1. gaseous NbBr5, name: niobium pentabromide: ωB97M-V//ωB97X-D3(BJ) Nb 4d character of the excess-electron orbital in the relaxed anion 67 %, Br 4p character of the excess-electron orbital in the relaxed anion 28 %, excess-electron MO fraction outside the free atoms' occupied AO shells (optimized anion) 5 %, RMS orbital radius of the additional electron in the relaxed negative ion 1.7 Å
2. gaseous Nb(OEt)3, name: triethoxoniobium: ωB97M-V//ωB97X-D3(BJ) (remark: the ion is at best metastable) Nb 4d character of the excess-electron orbital in the relaxed anion 49 %, Nb 5s character of the excess-electron orbital in the relaxed anion 45 %, RMS orbital radius of the additional electron in the relaxed negative ion 2.3 Å
3. gaseous NbI2, name: niobium diiodide: ωB97M-V//ωB97X-D3(BJ) Nb 4d character of the excess-electron orbital in the relaxed anion 78 %, I 5p character of the excess-electron orbital in the relaxed anion 18 %, excess-electron MO fraction outside the free atoms' occupied AO shells (optimized anion) 4 %, RMS orbital radius of the additional electron in the relaxed negative ion 1.8 Å